DFT results

MgIrSn [F$\bar{4}$3m, #216]
functional: DFT-r2SCAN
net magnetic moment: 0.00 μB/atom

L12 Pd$_{3}$Au
functional: DFT-PBEsol
logarithmic mean energy of the phonons that couple: 12.6 meV
product of λ and the phonons' mean square energy: 54 meV²